Calculated properties

LC-ωPBE-D3(BJ)/SMD//B3LYP-D4 gives aqueous-phase Hf–O bond breaking by HCl in the Hf(OH)3-OAl(OH)2(H2O) cluster modelling doped or mixed-composition HfO2 (microsolvated by 3 additional H2O, c(preassociated etchant) = 1 mol/L, direct path without an adduct) (remark: this method missed its lab check; the metal has fewer neighbors than in many solids, so may react far more easily than its film; the metal may hold too few waters; ωB97M-V's barriers on metals are below measured ones; forms with a further bridge, which can be much lower, were left out) a Gibbs free energy barrier at 25 °C (largest rise from the reactants or any preceding minimum, including off-path minima) of 58.6 kJ/mol and a base-10 logarithm of the per-bond Eyring rate in s⁻¹ at 25 °C and a pre-associated etchant concentration of 1 mol L⁻¹ of 2.5. PBEsol on r2SCAN+rVV10 geometries gives a free-standing (110) slab of monoclinic (P21/c) Hf0.5Zr0.5O2 with 8 cation layers (alternating Hf/Zr layers, coverage of 1 HCl per 38 Å² surface cell on each side) (remark: not checked against measurements) a surface energy σ (mean of both faces, relative to the crystal and free HCl at 0 K) of 0.54 J/m2, an energy with respect to the bulk monoclinic (P21/c) phase and isolated HCl at 0 K of 160.4 meV per cation, an energy of the uncleaved crystal above the bulk monoclinic phase (space group P21/c) of 0.1 meV per cation and an average adsorption energy E_ads per HCl molecule, referenced to the clean slab (negative if favourable) of -2.176 eV. PBE0-D3(BJ)/SMD//B3LYP-D4 predicts that Sc–O bond cleavage in Sc(OH)2(H2O)-OSc(OH)2(H2O) (a cluster model of Sc2O3) by H3PO4 in aqueous solution (microsolvated by 3 extra waters, 1 mol/L etchant, metal binds the entering ligand first) (remark: this method missed its lab check; includes the metal's uptake of water; the metal may hold too few waters; forms with a further bridge, which can be much lower, were left out) has a Gibbs free energy of TS2 (Sc–O bond cleavage with H transfer) relative to the separated reactants at 25 °C of -96.7 kJ/mol. rev-vdW-DF2 predicts that the surface reaction Pt(CH2CHCH2)2* → Pt(CH2CHCH2)(CH2CHCH)* + H* over PtSi(011), Si-terminated, axes b < a < c, with a preadsorbed Pt density of 17.7 per nm² (A = 1.58 nm²) (remark: this method missed its lab check on clean surfaces' barriers; the surface itself rearranges; DFT didn't follow the whole path) has a reaction barrier measured from the adsorbed reactant of 1.31 eV. r2SCAN+rVV10 gives one Br atom on free-standing graphene with a divacancy (remark: bonds of the sheet break open; the atom probably desorbs more easily than it passes) a ΔE_ZPE for permeation through the sheet, starting from the adsorption site of 0.01 eV. LAK with a full core hole on r2SCAN geometries predicts that an O atom (neighbours Ga at 1.93 Å (which has 5 O), Zn at 2.00 Å (4 O), In at 2.10 Å (5 O)) in amorphous In-Ga-Zn oxide (In:Ga:Zn = 2:1:2) (defect-free, quenched sample 7, 1 eV broadening, energy scale calibrated to ZnO's measured peak) (remark: not checked against measurements; a learned potential made the glass) has an O K-edge XANES peak height (absolute cross section, peak 1 of 3) of 0.89 Mb, an absolute height of the 2nd of 3 peaks in the oxygen K-edge absorption spectrum of 0.75 Mb and a peak absorption cross section σ_peak at the oxygen K edge (3rd peak out of 3) of 0.54 Mb. RPBE-D3//r2SCAN+rVV10 gives 2,2,6,6-tetramethyl-3,5-heptanedione (enol) adsorbed on hydroxylated anatase TiO2(001), with 4.7 terminal OH per nm² (coverage 0.39 × 10¹⁴ cm⁻², molecular state) (remark: not checked against measurements; the real surface's reconstruction is left out) an adsorption energy (negative if bound) of -1.04 eV. HSE predicts that Mn_Zr in monoclinic ZrO2 (spin state with total moment 4 μB for defect charge +1 and 3 μB for defect charge 0) (remark: the spin is unsure; such values missed their lab check) has an effective harmonic phonon energy of the q = +1 potential energy curve in the +1/0 configuration coordinate diagram of 32 meV, a ΔE_rel at q = 0, initial geometry q = +1 of 1.17 eV, a Huang–Rhys factor for lattice relaxation after the charge-state change +1 → 0, evaluated in charge state 0 of 30, an effective harmonic phonon energy of the q = 0 potential energy curve in the +1/0 configuration coordinate diagram of 33 meV and a FWHM at 0 K of the luminescence from electron capture by a centre of charge +1 of 0.54 eV.